DFT results

AlTaC2 (P63mc, #186) was studied in DFT-PBEsol, where its mh* (harmonic average over directions) equals 0.736 m0, its G_VRH equals 63.48 GPa, its E_Hill equals 168.8 GPa, its elastic tensor component C11 equals 302.3 GPa and its elastic tensor component C12 equals 171.4 GPa.
Zr3Ge3N8 (R3, #146) (biaxially strained by +1% in the (0001) plane) was studied in DFT-PBEsol (remark: doubtful), where its mh* (harmonic average over directions) equals 2.182 m0.
γ-Mg2SiO4 was studied in DFT-PBEsol (remark: doubtful), where its mh* (harmonic average over directions) equals 2.746 m0.
Within DFT-PBE, SnPbHf2O6 (Amm2, #38) (biaxially strained by +1% in the (010) plane) is found to have a mh* (harmonic average over directions) of 0.619 m0.
InAlO3 (C2/m, #12) was studied in optB88-vdW (remark: doubtful), where its mh* (harmonic average over directions) equals 0.899 m0.
NaAs (P212121, #19) (at a pressure of 4 GPa) was studied in DFT-PBEsol, where its mh* (harmonic average over directions) equals 0.600 m0.
Within DFT-PBE, Tl3VSe4 (I-43m, #217) is found to have a mh* (harmonic average over directions) of 1.076 m0.
Within AM05, In2ScAlN4 (Cm, #8) (uniaxially strained by +1% along [100]) is found to have a mh* (harmonic average over directions) of 1.526 m0, an energy difference ΔE with respect to the unstrained lattice of 0.654 meV per atom and an applied uniaxial stress (σ > 0 for tension) of 1.657 GPa.
MgZrO3 (P4mm, #99) was studied in optB88-vdW (remark: doubtful), where its mh* (harmonic average over directions) equals 1.562 m0.
Within DFT-PBEsol, ScAlZrO5 (Amm2, #38) (at a pressure of 6 GPa) (remark: doubtful) is found to have a mh* (harmonic average over directions) of 1.554 m0.
Within DFT-PBEsol, Sr2YTaO6 (Amm2, #38) (in the Sr2ScTaO6 lattice) (remark: doubtful) is found to have a mh* (harmonic average over directions) of 0.708 m0.
SnGeSi14 (P-42m) was studied in GLLB-SC, where its mh* (harmonic average over directions) equals 0.240 m0.
La2ZrN2S2 (P-6m2, #187) was studied in vdW-DF-cx (remark: doubtful: the gap is so narrow that the bands may be inverted), where its mh* (harmonic average over directions) equals 0.205 m0.
In3Ga4P7 (R3m, #160) was studied in DFT (LDA), where its mh* (harmonic average over directions) equals 0.188 m0.
Ca4SbBiO (I4mm, #107) was studied in DFT (LDA), where its mh* (harmonic average over directions) equals 0.206 m0.
Cd2SSe (P3m1) (+1% biaxial strain in the (0001) plane, other dimensions held) was studied in PBE+D4, where its mh* (harmonic average over directions) equals 0.246 m0, its energy difference ΔE with respect to the unstrained lattice equals 2.039 meV per atom and its mean in-plane stress (negative in compression) equals 1.169 GPa.
Within rev-vdW-DF2, pyrochlore In2Ge2O7 is found to have a mh* (harmonic average over directions) of 1.755 m0.
h-BN (P63/mmc) (+1% biaxial strain in the (0001) plane) was studied in rev-vdW-DF2 (remark: doubtful), where its mh* (harmonic average over directions) equals 1.188 m0.
Within PBE+D3(BJ), ordered Hf0.75Zr0.25S2 (C2/m, #12) ((100) in-plane biaxial strain of +3%, no out-of-plane cell relaxation) is found to have a mh* (harmonic average over directions) of 0.777 m0 and a mean in-plane stress (negative in compression) of 4.575 GPa.
ordered AlSb0.5As0.5 (P-4m2, #115) was studied in PBE+D3(BJ), where its mh* (harmonic average over directions) equals 0.197 m0, its G_VRH equals 35.11 GPa, its E_Hill equals 88.58 GPa, its elastic tensor component C11 equals 115.9 GPa and its elastic tensor component C12 equals 24.18 GPa.
Ge2SbScTe5 (P3m1, #156) (uniaxially strained by -1% along [1-100]) was studied in rev-vdW-DF2, where its mh* (harmonic average over directions) equals 0.130 m0, its energy difference ΔE with respect to the unstrained lattice equals 0.593 meV per atom and its applied uniaxial stress (σ > 0 for tension) equals -0.629 GPa.
Within PW91, ordered GaP0.25As0.75 (Pc, #7) (biaxially strained by +1% in the (010) plane) (remark: doubtful: the gap is so narrow that the bands may be inverted) is found to have a mh* (harmonic average over directions) of 0.048 m0.
Within vdW-DF, MgCdGe2P4 (I-4) (+2.4% biaxial strain in the (001) plane, other dimensions held) is found to have a mh* (harmonic average over directions) of 0.226 m0.
Within DFT (LDA), Pb2ZrSnO6 (P4mm) is found to have a mh* (harmonic average over directions) of 0.669 m0.